{"formula": "MgSnP2", "sg": "I-42d", "case": "C on P's site", "xc": "DFT-HSE06", "remark": "further charges may be stable", "(0/-) acceptor level above the valence band [eV]": 0.35, "(0/-) acceptor level below the conduction band [eV]": 1.75}